{"formula": "MnReB4", "sg": "P-6m2", "xc": "r²SCAN", "maximum local magnetic moment [μB]": 1.02, "J_s [T]": 0.00, "magnitude of the spin polarization at the Fermi level [%]": 0.00, "energy gain of the FM state over the most stable alternative spin configuration [meV per magnetic atom]": -31}
{"formula": "Bi4Ba3Cs2", "sg": "Pnma", "xc": "r2SCAN+rVV10", "calculated electronic band gap [eV]": 0.66}